Q: What does PBEsol+SOC give for Ni4Nb (#166)?
A: The net spin moment is 0.4 μ_B/atom.

Task: estimate the LDA result for Rh2MnMg (#225) (remark: not the ground state).
Answer: net spin moment 0.9 μ_B/atom

Q: What does LDA give for L12 GaFe3 (uniaxial strain ∥ [111]: -1.5%)?
A: The net spin moment is 1.6 μ_B/atom.

Task: estimate the PBEsol result for Co2BaSi (#194) (-1.2% equibiaxial strain in (0001)).
Answer: net spin moment 0.3 μ_B/atom

Q: What does PBEsol+U give for super-tetragonal FeBiO3 (uniaxial strain ∥ [110]: +1.2%)?
A: The net spin moment is 0.0 μ_B/atom.
In the lab, FeBiO3 (perovskite) shows a saturation moment per atom of 0.01 μB (in a saturating field, 5 K, weak ferromagnetism of canted antiferromagnet, epitaxial film, SQUID magnetometry).

Task: estimate the PBEsol result for Pd4Ni3Co (#160).
Answer: net spin moment 0.7 μ_B/atom

Task: estimate the LDA result for MnAg2MgO4 (#10) (-2.25% equibiaxial strain in (001)).
Answer: net spin moment 0.4 μ_B/atom

Task: estimate the PBEsol result for Au8Fe2Nb (#12).
Answer: net spin moment 0.5 μ_B/atom

Task: estimate the LAK result for wurtzite MnTe (P63mc) (+2% biaxial strain in the (10-10) plane) (remark: not the ground state).
Answer: net spin moment 2.5 μ_B/atom

Q: What does r2SCAN+D3(BJ) give for VW3S2Se4Te2 (#156)?
A: The net spin moment is 0.1 μ_B/atom.

Q: What does mBEEF give for AlPt3Mn2 (#99) (lattice fixed to that of Mn2Au3Al)?
A: The net spin moment is 1.4 μ_B/atom.

Task: estimate the r2SCAN result for ZrCr2S4 (#12) (AFM, alternating (010) planes).
Answer: net spin moment 0.0 μ_B/atom

Task: estimate the HSE06+D3 result for C4H12Br4FeP (F-43m) (at 2 GPa).
Answer: net spin moment 0.2 μ_B/atom

Q: What does r2SCAN give for Ir2FeGe (#225)?
A: The net spin moment is 1.1 μ_B/atom.

Task: estimate the HSE06 result for NiOF3 (#12) (remark: doubtful: the run may have ended in a false, metastable or unconverged electronic or spin state).
Answer: net spin moment 0.4 μ_B/atom

Task: estimate the PBEsol result for BiPd9Fe2 (#139) (at 10 GPa) (remark: not the ground state).
Answer: net spin moment 0.7 μ_B/atom